DFT results

DFT (PBE) gives a nanosheet of VTeSe (two monolayers stacked with a 180° twist, selenium over hollow sites) (remark: doubtful) an E_vac − E_F of 4.73 eV. DFT (PBE) gives a nanosheet of germanium diselenide (GeSe2) (bilayer, 180° twist, Se above subsurface Se) an E_vac − E_F of 5.52 eV. PW91 gives a nanosheet of cobalt ditelluride (CoTe2) (parallel-stacked bilayer, Te on top of Te) an E_vac − E_F of 4.86 eV. DFT (LDA) gives a nanosheet of ZIS (ZnIn2S4) (parallel-stacked bilayer, S on top of S) (remark: doubtful) an E_vac − E_F of 7.08 eV. rev-vdW-DF2 gives a nanosheet of tantalum(IV) sulfide (TaS2) an E_vac − E_F of 6.15 eV. DFT (r2SCAN) predicts that a sheet of TiSe2 (two layers, parallel, Se over Se) has an E_vac − E_F of 5.43 eV. rev-vdW-DF2 gives a nanosheet of boron antimonide (BSb) (two monolayers stacked with a 180° twist, antimony over hollow sites) an E_vac − E_F of 4.89 eV. r²SCAN+D3(BJ) gives a nanosheet of diindium tritelluride (In2Te3) (bilayer, 0° twist, Te atop In) an E_vac − E_F of 5.47 eV. DFT (LDA) gives a nanosheet of niobium disulphide (NbS2) (parallel-stacked bilayer, S on top of S) an E_vac − E_F of 6.33 eV. rev-vdW-DF2 predicts that a nanosheet of CrPI (bilayer, 0° twist, P atop Cr) (remark: doubtful) has an E_vac − E_F of 4.58 eV. r²SCAN+D3(BJ) predicts that a nanosheet of InBiPBr (180°-twisted bilayer, Bi-on-P stacking) (remark: doubtful) has an E_vac − E_F of 5.05 eV. DFT (LDA) gives a sheet of NbSe2 (two layers, parallel, Se over Se) an E_vac − E_F of 5.81 eV. DFT (PBE) gives a nanosheet of carbon (C) (parallel-stacked bilayer, C on top of C) (remark: doubtful) an E_vac − E_F of 4.27 eV. DFT (LDA) predicts that a nanosheet of titanium ditelluride (TiTe2) has an E_vac − E_F of 5.03 eV. PBE+D3(BJ) predicts that a nanosheet of titanium(IV) sulfide (TiS2) (180°-twisted bilayer, S-on-Ti stacking) has an E_vac − E_F of 5.79 eV. PBE+D3(BJ) predicts that a nanosheet of ZrSeTe has an E_vac − E_F of 4.87 eV. DFT (LDA) predicts that a nanosheet of VAsBr (remark: doubtful) has an E_vac − E_F of 4.37 eV. r²SCAN+D3(BJ) gives a nanosheet of SnSeTe (180°-twisted bilayer, Te-on-Se stacking) (remark: doubtful) an E_vac − E_F of 5.43 eV. DFT (PBEsol) predicts that a sheet of TaSTe (two layers, turned 180°, S over Te) (remark: doubtful) has an E_vac − E_F of 4.24 eV. PBE+D3(BJ) gives a sheet of Ta2SiS2 (two layers, parallel, S over S) an E_vac − E_F of 5.10 eV. rev-vdW-DF2 gives a nanosheet of NbNI an E_vac − E_F of 3.81 eV. PBE+rVV10L gives a nanosheet of HfSeTe (180°-twisted bilayer, Te-on-Se stacking) (remark: doubtful) an E_vac − E_F of 4.86 eV. r²SCAN+rVV10 predicts that a nanosheet of GeBi2SeTe3 (bilayer, 0° twist, Se atop Te) (remark: doubtful) has an E_vac − E_F of 4.07 eV. rev-vdW-DF2 gives a nanosheet of cobalt dioxide (CoO2) (parallel-stacked bilayer, O on top of O) an E_vac − E_F of 7.94 eV. rev-vdW-DF2 gives a nanosheet of GeSb2Se4 (untwisted bilayer, Se over a subsurface Se site of the other layer) (remark: doubtful) an E_vac − E_F of 5.80 eV. optB86b-vdW predicts that a nanosheet of NbOS (remark: doubtful) has an E_vac − E_F of 6.12 eV. DFT (LDA) predicts that a nanosheet of GeGaSbTe4 (180°-twisted bilayer, Te-on-Sb stacking) (remark: doubtful) has an E_vac − E_F of 5.00 eV. vdW-DF-cx gives a nanosheet of TiSSe (2L, θ = 180°, Se atop Se) an E_vac − E_F of 5.56 eV. PBE+D3 predicts that a nanosheet of Ge2P2Te (bilayer, 180° twist, P above subsurface P) has an E_vac − E_F of 5.00 eV. PBEsol+D3(BJ) predicts that a nanosheet of BeSiCS (parallel-stacked bilayer, S on top of S) (remark: doubtful) has an E_vac − E_F of 4.61 eV. DFT (LDA) predicts that a nanosheet of Pt2STe (180°-twisted bilayer, S-on-Pt stacking) (remark: doubtful) has an E_vac − E_F of 4.82 eV. DFT (LDA) predicts that a nanosheet of silicon ditelluride (SiTe2) has an E_vac − E_F of 4.89 eV.